{"formula": "low-density amorphous InGaZnO₄ (4.75 g/cm³)", "case": "In atom (bonded to 5 O; 2.89 Å from the defect) at interstitial H (charge -1; as H on metal; nearest metals Zn at 1.7 Å, In at 2.1 Å, Zn at 2.9 Å, In at 2.9 Å and Ga at 3.3 Å)", "xc": "LAK on r2SCAN geometries", "remark": "such values missed their lab check, which had only other elements; a learned potential made the glass; usually not the lowest form at this charge", "¹¹⁵In nuclear quadrupole coupling constant (C_Q) [MHz]": -275}
{"formula": "Al₀.₇₅Sc₀.₂₅N (wurtzite), Lu content 12.5% of cation sites", "case": "0 GPa, Al₃₀Sc₁₂Lu₆N₄₈ quasirandom supercell, single configuration", "xc": "r2SCAN+rVV10", "mean Z*_⊥(N), perpendicular to c [e]": -2.76, "mean transverse (Born) effective charge Z*_T of N for displacement and polarization along c [e]": -2.96}
{"formula": "the aqueous equilibrium [ZrF3(OH)(H2O)4] ⇌ [ZrF3(OH)2(H2O)]⁻ + 2 H2O + H⁺", "xc": "r2SCAN-D4/SMD//B3LYP-D4 with 12 explicit outer waters", "remark": "the same calculation in ωB97M-V/SMD missed its lab check; the method's mean absolute error on like measurements is 2.6 log units", "pKa value at 25 °C": 2.8}
{"formula": "beta-Si₃N₄", "sg": "P6₃/m", "case": "phosphorus incorporated on the nitrogen sublattice, charge -1, spin 1/2, on the N site with 3 Si at a mean 1.74 Å, about C1 symmetry, nucleus: Si with 4 N at 1.72 to 1.80 Å and 1 Si at 2.45 Å, 2.45 Å from the atom with the most spin", "xc": "DD-PBE0 on HSE06 geometries", "remark": "this charge is never the stable one; the isotropic part lacks core polarization", "Fermi-contact hyperfine coupling a for silicon-29 [MHz]": -35.6, "A_dip(²⁹Si) (A∥ = A_iso + 2A_dip) [MHz]": -17.4}
{"formula": "the gas-phase dissociative electron attachment e⁻ + SbBr2(NH2) → SbBr(NH2) + Br⁻", "xc": "r2SCAN-D4//ωB97X-D3(BJ)", "remark": "not checked against measurements", "E_th (thermochemical, 0 K) [eV]": -0.40}
{"formula": "t-HfO₂ (101) slab in vacuum (P42/nmc, 5 cation layers)", "case": "bare slab, Miller indices for a 3.6 × 3.6 × 5.2 Å cell", "xc": "r2SCAN+rVV10", "remark": "not checked against measurements; it may have no barrier to the lower form; only metastable", "surface formation energy (mean of both faces) [J/m^2]": 1.56, "total energy relative to the bulk m-phase (P21/c) [meV per cation]": 562.2, "energy relative to the most stable structure found for this film [meV per cation]": 26, "unsigned vacuum potential jump ΔV_vac between opposite faces [eV]": 0.00}
{"formula": "CsCl-type RuAl(110) with one adsorbed N atom per cell", "case": "101 Å² surface cell", "xc": "r²SCAN", "remark": "not checked against measurements", "share of surface-reflected electrons that conserve k∥": 0.71, "interband reflection probability of electrons": 0.35}
{"formula": "amorphous In-Ga-Zn oxide (In:Ga:Zn = 5:1:3)", "case": "O atom (bonded to 2 In and 1 Ga at 1.83 to 2.21 Å), defect-free, quenched sample 3", "xc": "HSE06 on r2SCAN geometries", "remark": "such values missed their lab check; a learned potential made the glass", "¹⁷O C_Q [MHz]": 2.68}
{"formula": "amorphous SiO2 on amorphous InGaZnO4", "case": "O atom (bonded to 1 Si at 1.61 Å, 1 In at 2.02 Å and 1 Zn at 2.30 Å; 2.6 Å from the defect's centre; 0.5 Å into the amorphous SiO2 from the interface) at an O vacancy with added F (charge +1; 2.1 Å into the amorphous SiO2 from the interface) in a stack", "xc": "HSE06 ΔSCF", "remark": "atoms' shifts narrowly missed their lab check; one small model of the interface; includes a wider rearrangement of the stack; atoms move off their sites", "O 1s chemical shift relative to the same atom in the absence of the defect [eV]": 1.19}
{"formula": "gaseous ZnCl(NH2)", "case": "name: amidochlorozinc", "xc": "ωB97M-V//ωB97X-D3(BJ)", "remark": "not checked against measurements", "vertical IP [eV]": 9.81, "AIE [eV]": 9.40, "EA_ad [eV]": 0.40, "E(neutral) − E(anion) at the anion's equilibrium geometry [eV]": 1.60}
{"formula": "bare TiN(100)", "case": "tetrakis(dimethylamido)hafnium adsorbed on a full inhibitor layer of butanal (bound by butanal → C4H7O* + ½ H2; 5.6 per nm²), 1.78 nm² cell", "xc": "transition-state theory on optB88-vdW//r2SCAN+rVV10", "remark": "not checked against measurements; with estimated vibrations", "log10[k_des,mol (s⁻¹)] at 150 °C": 9.0, "log10[k_des,mol (s⁻¹)] at 250 °C": 11.0, "log10[k_des,mol (s⁻¹)] at 350 °C": 12.3}
{"formula": "wurtzite BeO", "sg": "P63mc", "case": "Li on Be's site, in its lowest form at each charge", "xc": "HSE", "remark": "not checked against measurements", "(0/+) defect level above the top of the valence band [eV]": 0.11, "pressure coefficient of the (+1/0) transition level relative to the valence band maximum [meV/GPa]": -6, "pressure dependence of the (+1/0) level depth below E_C, d(E_C − E_T)/dP [meV/GPa]": 56}
{"formula": "free-standing (100) slab of monoclinic (P21/c) Hf₀.₅Zr₀.₅O₂ with 6 cation layers", "case": "Hf planes alternating with Zr planes, H₂O coverage: 3 per 27 Å² cell on each face", "xc": "r2SCAN+rVV10", "remark": "this method missed its lab check", "surface formation energy (mean of both faces, relative to the crystal and free H2O at 0 K) [J/m^2]": -0.47, "ΔE_ads per H₂O vs. the bare slab (exothermic if negative) [eV]": -1.446}
{"formula": "clean (0001) surface of ruthenium", "case": "loss peak (mostly the rock of CH3 bonded to N) in the infrared difference spectrum (after less before, reacting groups only, field normal to the surface, 20 cm-1 line width) of the step NMe2* + H* → HNMe2 (earlier: HNMe2 dissociates at a bond to H), simulation cell of 1.0 nm²", "xc": "r2SCAN+rVV10", "remark": "such values missed their lab check in r2SCAN+rVV10; the product may have lower forms", "harmonic vibrational frequency [cm^-1]": 1208}
{"formula": "4H-SiC (P63mc) with Sb on 2.78% of the C sites (1.3×10²¹ cm⁻³)", "case": "periodic array of neutral dopants, site beside 4 Si (hexagonal), at the undoped r2SCAN lattice, site symmetry 3m, no spin-orbit coupling", "xc": "HSE06 on r2SCAN geometries", "remark": "not checked against measurements; another form is close in energy, and other methods may prefer it", "Fermi level position above the CBM [eV]": 0.307}
{"formula": "a-In–Ga–Zn–O with cation ratio In:Ga:Zn = 10:1:1", "case": "10 O atoms (those within 4 Å of the defect) at an O vacancy (charge +2; the missing O was bonded to 2 In, 1 Ga and 1 Zn; nearest metals Zn at 1.9 Å, In at 2.3 Å, In at 2.5 Å, Ga at 2.5 Å and Ga at 3.6 Å)", "xc": "r²SCAN", "remark": "not checked against measurements; a learned potential made the glass; without the cell's charged background, about 0.2 eV higher per unit of positive charge", "initial-state ⟨E_B(defect) − E_B(no defect)⟩ for the O 1s level of the same atoms [eV]": 0.28}